First-principles data

IrSi [Pnma], Re on the Ir site by r2SCAN meta-GGA -> QTAIM atomic charge q(Re) -0.36 e, Re magnetic moment 0 μ_B, relaxation volume ΔV$_{rel}$ 0.4 Å³, minimum Re-Si distance 2.44 Å, minimum Re-Ir distance 2.84 Å
TaSi$_2$ [P6$_2$22], Re diffusing by the vacancy mechanism, substituting for Ta, as a complex with a vacant Ta site by r2SCAN meta-GGA -> Bader charge on Re in the most stable configuration -0.58 e, magnetic moment of the rhenium atom in the minimum-energy configuration 0 μ_B, ground-state relaxation volume -9.9 Å³, shortest Re–Si interatomic distance in the most stable configuration 2.56 Å, shortest Re–Ta interatomic distance in the most stable configuration 3.21 Å